Simulation summary

We ran N12 on a lead-for-titanium substitution in AlNTi₂ MAX phase (1-in-16 replacement) and found that its substitution energy is 4.9 eV.

We ran HSE06 on a neutral zinc vacancy defect in AlPd₃Zn₂Zr₃ (#38) (supercell size: 27 atoms) and found that its density of states within about 0.4 eV of the Fermi level is 0.510 states/eV per atom.